First-principles data

* the gas-phase oxidative addition Ni(PF3)3 + SiH2Cl2 → Ni(SiH2Cl)Cl(PF3)3: r2SCAN-D4//ωB97X-D3(BJ) (remark: the same calculation in ωB97M-V missed its lab check on transition metals' reaction enthalpies; a species has a lower, rearranged form) reaction enthalpy at 298 K -14.2 kJ/mol
* the gas-phase reaction Al(CH3)3 → Al(CH2)(CH3) + CH4: ωB97M(2)//PBE0-D3(BJ) (remark: not checked against measurements) reaction enthalpy at 298 K 259.2 kJ/mol
* gas-phase reaction CH3C(CH3)NC(CH3)O → CH3C(CH3)N + CH3CO: ωB97M-V//PBE0-D3(BJ) (remark: not checked against measurements) reaction enthalpy at 298 K 321.2 kJ/mol
* the gas-phase reaction ZnH(NHtBu) → Zn + tBuNH2: PBE0-D3(BJ) (remark: not checked against measurements) reaction enthalpy at 298 K 1.1 kJ/mol, reaction entropy at 298 K and 1 bar 107 J/(mol K)
* gas-phase reaction CF3CHO → CF3 + HCO: CCSD(T)//PBE0-D3(BJ) (remark: not checked against measurements) reaction enthalpy at 298 K 345.3 kJ/mol
* the gas-phase reaction MoO2Br2 + SiF(OSiH3)3 → MoO2BrF + SiBr(OSiH3)3, second reactant: a molecular model of a fluoride; surface modeled: silica: CCSD(T)//ωB97X-D3(BJ) (remark: not checked against measurements) reaction enthalpy at 298 K 77.2 kJ/mol
* gas-phase reaction Si(OMe)3(O2CH) → SiH(OMe)3 + CO2: CCSD(T)//PBE0-D3(BJ) (remark: not checked against measurements) reaction enthalpy at 298 K 85.7 kJ/mol
* the gas-phase reaction Al(CH3CH(CH3)O)(CH3)2 + cyclo[OSiH2OSiH2OSiH2OSiH2] → Al(OSiH2OSiH2OSiH2OSiH2CH3)(CH3CH(CH3)O)(CH3), second reactant: a molecular model of a siloxane ring of four Si; surface modeled: silica: r2SCAN-D4//ωB97X-D3(BJ) (remark: not checked against measurements; the new group bends back onto the metal, which a surface may not allow) reaction enthalpy at 298 K -140.0 kJ/mol
* gas-phase reaction AlH2(dmap) → AlH(CH3N(CH2)CH2CH(CH3)O) + H2, dmap: 1-dimethylamino-2-propoxide: PBE0-D3(BJ) (remark: the same calculation in ωB97M-V missed its lab check) reaction enthalpy at 298 K 121.0 kJ/mol, reaction entropy at 298 K and 1 bar 113 J/(mol K)
* the gas-phase reaction Zn(C2H5)F → Zn(C2H5) + F: ωB97M(2)//PBE0-D3(BJ) (remark: not checked against measurements) reaction enthalpy at 298 K 535.1 kJ/mol
* gas-phase reaction WI6 + H2O → WI5(OH) + HI: CCSD(T)//PBE0-D3(BJ) (remark: not checked against measurements) reaction enthalpy at 298 K -6.0 kJ/mol
* the gas-phase ligand exchange RhCl(CO)2 + BH3 → RhH(CO)2 + BH2Cl: PW6B95-D3(BJ)//ωB97X-D3(BJ) (remark: not checked against measurements) reaction enthalpy at 298 K -18.0 kJ/mol
* gas-phase reaction C6H5NH2 + Si(NH2)4 → NH3 + Si(NH2)3(NHC6H5), second reactant: a molecular model of an amino group; surface modeled: silicon nitride: PBE0-D3(BJ)//ωB97X-D3(BJ) (remark: not checked against measurements) reaction enthalpy at 298 K -5.0 kJ/mol
* gas-phase reaction SiCl3OH → SiCl2OH + Cl: CCSD(T)//PBE0-D3(BJ) (remark: not checked against measurements) reaction enthalpy at 298 K 464.6 kJ/mol
* gas-phase reaction Al(C2H5)2(acac) → Al(C2H5)2 + acac, acac: acetylacetonate: CCSD(T)//PBE0-D3(BJ) (remark: not checked against measurements) reaction enthalpy at 298 K 577.5 kJ/mol
* the gas-phase reaction Rh(hfac)(chd) + NH3 → Rh(NH2)(chd) + Hhfac, chd: 1,3-cyclohexadiene, hfac: hexafluoroacetylacetonato: CCSD(T)//PBE0-D3(BJ) (remark: not checked against measurements) reaction enthalpy at 298 K 162.9 kJ/mol
* gas-phase reaction ZnH(SiH3) → Zn + SiH4: PBE0-D3(BJ) (remark: not checked against measurements) reaction enthalpy at 298 K 6.5 kJ/mol, reaction entropy at 298 K and 1 bar 90 J/(mol K)
* gas-phase reaction RuCp2 + Si(OH)(NH2)3 → Ru(OSi(NH2)3)Cp + CpH, second reactant: a molecular model of a silanol on nitride; surface modeled: silicon nitride: r2SCAN-D4//ωB97X-D3(BJ) (remark: not checked against measurements; the new group bends back onto the metal, which a surface may not allow) reaction enthalpy at 298 K 192.8 kJ/mol
* gas-phase reaction GaH2(SiH3) → GaH + SiH4: r2SCAN-D4//PBE0-D3(BJ) (remark: not checked against measurements) reaction enthalpy at 298 K 89.5 kJ/mol
* gas-phase reaction ZnBr2 + NH3 → ZnBr(NH2) + HBr: PBE0-D3(BJ) (remark: not checked against measurements) reaction enthalpy at 298 K 122.1 kJ/mol, reaction entropy at 298 K and 1 bar 18 J/(mol K)
* gas-phase reaction AsH2(tBu) + H2O → AsH(tBu)(OH) + H2: ωB97M(2)//PBE0-D3(BJ) (remark: not checked against measurements) reaction enthalpy at 298 K 24.4 kJ/mol
* the gas-phase reaction RuCp(dmpd) + NH3 → Ru(dmpd)(NH2) + CpH, dmpd: 2,4-dimethylpentadienyl: CCSD(T)//PBE0-D3(BJ) (remark: not checked against measurements) reaction enthalpy at 298 K 247.1 kJ/mol
* the gas-phase reaction Al(CH2CHCH2)I2 → AlI + CH2CHCH2I: optB88-vdW//PBE0-D3(BJ) (remark: not checked against measurements) reaction enthalpy at 298 K 225.6 kJ/mol
* the gas-phase reaction Sb(OiPr)3 + NH3 → Sb(NH2)(OiPr)2 + iPrOH: ωB97M(2)//PBE0-D3(BJ) (remark: not checked against measurements) reaction enthalpy at 298 K 38.0 kJ/mol